DFT results

Calculations on TiAl3-type Pd3In in #139 with r2SCAN+SOC yield a N(E) within ~0.2 eV of EF of 0.377 states/eV per atom and an average Fermi velocity of 6.975 10⁵ m/s.

With LDA (VWN), we obtain for Mg6AgZn in I4/mmm a N(E) within ~0.2 eV of EF of 0.367 states/eV per atom.

Calculations on Nb2SnS2Se4 in #156 with r2SCAN+D3(BJ)-ATM yield a N(E) within ~0.2 eV of EF of 0.489 states/eV per atom.

Calculations on ZrTaSnS6 in #156 with TM yield a N(E) within ~0.2 eV of EF of 0.288 states/eV per atom.

With LDA, we obtain for Hf2WAl3 in #166 a N(E) within ~0.2 eV of EF of 0.671 states/eV per atom.

With r2SCAN, we obtain for Pb4SiGe5 in Cm a N(E) within ~0.2 eV of EF of 0.103 states/eV per atom.

Calculations on CaZrP2 in #166 with LDA (VWN) yield a N(E) within ~0.2 eV of EF of 0.164 states/eV per atom and an average Fermi velocity of 6.042 10⁵ m/s.

Calculations on Zr2Ir in I4/mcm (+3% shear strain between [100] and [001]) with r2SCAN yield a N(E) within ~0.2 eV of EF of 0.989 states/eV per atom, a strain energy of 2.437 meV per atom and a shear component of the stress tensor of 1.245 GPa.

Calculations on OsIr7 in #225 with r2SCAN+rVV10 yield a N(E) within ~0.2 eV of EF of 0.813 states/eV per atom.

Calculations on Cu6Si2N in #225 with r2SCAN-L (remark: doubtful) yield a N(E) within ~0.2 eV of EF of 0.421 states/eV per atom.

Calculations on GeIn2Te4 in R-3m with rVV10 yield a N(E) within ~0.2 eV of EF of 0.314 states/eV per atom, a polycrystalline shear modulus in the Voigt-Reuss-Hill approximation of 11.38 GPa, a Hill-averaged Young's modulus of 30.70 GPa, a C11 of 63.14 GPa, a C12 of 28.62 GPa and a C13 of 24.28 GPa.

With rMGGAC, we obtain for Hf2ZrNi in #123 (remark: doubtful: the run may have ended in a false, metastable or unconverged electronic or spin state) a N(E) within ~0.2 eV of EF of 0.972 states/eV per atom and an average Fermi velocity of 3.053 10⁵ m/s.

With PBEsol, we obtain for FeSb2 in #140 (in the unit cell of FeBi2) a N(E) within ~0.2 eV of EF of 0.878 states/eV per atom, a spin polarisation near the Fermi level of -54.26 % and a largest local spin magnetic moment μ_spin of 2.589 μ_B.

Calculations on BaSi2 in #191 (-1% equibiaxial strain in (11-20)) with r2SCAN yield a N(E) within ~0.2 eV of EF of 0.579 states/eV per atom, an average Fermi velocity of 5.815 10⁵ m/s, a strain energy of 0.568 meV per atom and a mean in-plane normal stress in the tension-positive convention of -0.619 GPa.

With HSE06, we obtain for LaAuGa2 in #166 a N(E) within ~0.2 eV of EF of 0.381 states/eV per atom, an average Fermi velocity of 6.950 10⁵ m/s, a polycrystalline shear modulus in the Voigt-Reuss-Hill approximation of 40.41 GPa, a Hill-averaged Young's modulus of 103.5 GPa, a C11 of 162.3 GPa and a C12 of 63.34 GPa.

With TASK, we obtain for CSi3 in P2/m a N(E) within ~0.2 eV of EF of 0.162 states/eV per atom.

With r2SCAN, we obtain for Ni3Co4Ge2 in #164 a N(E) within ~0.2 eV of EF of 0.793 states/eV per atom, a spin polarisation near the Fermi level of -53.67 % and a largest local spin magnetic moment μ_spin of 1.698 μ_B.

With HISS, we obtain for Zr2CuPdAl2 in #12 a N(E) within ~0.2 eV of EF of 0.385 states/eV per atom, a spin polarisation near the Fermi level of 4.48 % and a largest local spin magnetic moment μ_spin of 0.794 μ_B.

With r2SCAN, we obtain for marcasite-type RuN2 (+4.5% strain along the [001] axis, no transverse cell relaxation) (remark: doubtful: the average over energy may be far from the value at the Fermi level itself, and can even change the other way) a N(E) within ~0.2 eV of EF of 0.405 states/eV per atom.

Calculations on LaNiAgGa in #160 (in the unit cell of LaNiCuGa) with HSE06 yield a N(E) within ~0.2 eV of EF of 0.578 states/eV per atom and an average Fermi velocity of 4.522 10⁵ m/s.

Calculations on FeP2 in #140 with TM yield a N(E) within ~0.2 eV of EF of 0.474 states/eV per atom.

Calculations on SrMgPd6 in #123 with r2SCAN yield a N(E) within ~0.2 eV of EF of 0.833 states/eV per atom.

With r2SCAN+rVV10, we obtain for MnRu2Bi in #225 (in the unit cell of MnRu2Sb) a N(E) within ~0.2 eV of EF of 0.620 states/eV per atom, an average Fermi velocity of 3.382 10⁵ m/s, a spin polarisation near the Fermi level of 86.27 % and a largest local spin magnetic moment μ_spin of 3.798 μ_B.

Calculations on W3Ru in Immm (on the lattice of V3Ru) with r2SCAN yield a N(E) within ~0.2 eV of EF of 0.658 states/eV per atom and an average Fermi velocity of 5.550 10⁵ m/s.